DFT results

We ran LDA on MgZn₂O₃ in #119 (+2% biaxial strain in the (001) plane, other dimensions held) and found that its strain energy is 8.916 meV/atom and its mean in-plane normal stress in the tension-positive convention is 6.013 GPa.
We ran rev-vdW-DF2 on ordered Cd₀.₈Zn₀.₂S₀.₈Se₀.₂ in #160 (+2.4% biaxial strain in the (0001) plane) and found that its strain energy is 8.232 meV/atom and its mean in-plane normal stress in the tension-positive convention is 2.153 GPa.
We ran r²SCAN on Mg4SSe3 in Pm-3m (-1.5% uniaxial strain along [001]) and found that its strain energy is 1.700 meV/atom and its stress along the uniaxial loading direction (positive for tension) is -1.855 GPa.
We ran r2SCAN+D4 on Ba₆Se₃TeS₂ in #12 (-3% biaxial strain in the (001) plane) and found that its strain energy is 17.68 meV/atom and its mean in-plane normal stress in the tension-positive convention is -2.709 GPa.
When CuAu-I ordered In₀.₅Ga₀.₅As in #115 (+1% uniaxial strain along [001]) is calculated with PBEsol, the strain energy is 0.451 meV/atom and the stress along the uniaxial loading direction (positive for tension) is 0.622 GPa.
When Au₅Ag in #65 (+1% uniaxial strain along [010]) is calculated with PET-OMAD-S (machine-learned potential), the strain energy is 0.273 meV/atom and the stress along the uniaxial loading direction (positive for tension) is 0.527 GPa.
We ran PBEsol on BaSr₅SSe₃Te₂ in #8 (-2.4% uniaxial strain along [100]) and found that its strain energy is 4.965 meV/atom and its stress along the uniaxial loading direction (positive for tension) is -2.119 GPa.
When In2O3 in Pbcn (+0.75% uniaxial strain along [010]) is calculated with r²SCAN, the strain energy is 0.464 meV/atom and the stress along the uniaxial loading direction (positive for tension) is 1.614 GPa.
When ordered Sn₀.₅Ge₀.₅S₀.₂₅Se₀.₇₅ in #160 (-0.75% uniaxial strain along [11-20]) is calculated with PBEsol (remark: doubtful: it relaxed to a cell whose proportions differ from the given one's by over 8%), the strain energy is 0.256 meV/atom and the stress along the uniaxial loading direction (positive for tension) is -0.472 GPa.
When Li2O in Fm-3m (+1% uniaxial strain along [001]) is calculated with r²SCAN, the strain energy is 0.239 meV/atom and the stress along the uniaxial loading direction (positive for tension) is 1.811 GPa.
We ran PBEsol on carbon dioxide (CO₂) in #5 (-3% biaxial strain in the (001) plane, other dimensions held) and found that its strain energy is 18.14 meV/atom and its mean in-plane normal stress in the tension-positive convention is -11.16 GPa.
When 2H delafossite YCuO₂ (+1.6% biaxial strain in the (10-10) plane, other dimensions held) is calculated with r²SCAN, the strain energy is 7.363 meV/atom and the mean in-plane normal stress in the tension-positive convention is 4.947 GPa.
When GaAl5PAs5 in P3m1 (+2.4% biaxial strain in the (0001) plane, other dimensions held) is calculated with GFN1-xTB (tight binding), the strain energy is 11.80 meV/atom and the mean in-plane normal stress in the tension-positive convention is 3.371 GPa.
When LaIrH6 in R-3m (+1.2% biaxial strain in the (11-20) plane) is calculated with r2SCAN+D3(BJ), the strain energy is 1.288 meV/atom and the mean in-plane normal stress in the tension-positive convention is 1.847 GPa.
We ran PBEsol on Li₂TlGaTe₄ in #82 (+2% uniaxial strain along [001], other dimensions held) and found that its strain energy is 1.490 meV/atom and its stress along the uniaxial loading direction (positive for tension) is 0.758 GPa.
We ran SevenNet-0 (machine-learned potential) on antiperovskite Mg₃NSb (-0.8% biaxial strain in the (001) plane) and found that its strain energy is 0.801 meV/atom and its mean in-plane normal stress in the tension-positive convention is -0.961 GPa.